First-principles data

1. Sc$_2$Mg$_3$O$_6$ (space group R3m): SevenNet-l3i5 (machine-learned potential) bulk modulus B 134 GPa
2. ZrCdF$_6$ (space group P$\bar{3}$1c): HSE06 calculated minimum direct band gap 8.118 eV
3. B1 CdO, -1.5% uniaxial deformation along [001]: WC+SOC electronic density of states near the Fermi level (within about 0.2 eV) 0.203 states/eV per atom, mean carrier speed at the Fermi energy 2.252 10⁵ m/s
4. IrKF$_6$ (space group R$\bar{3}$m): PBEsol largest local magnetic moment (spin contribution) 1.228 μB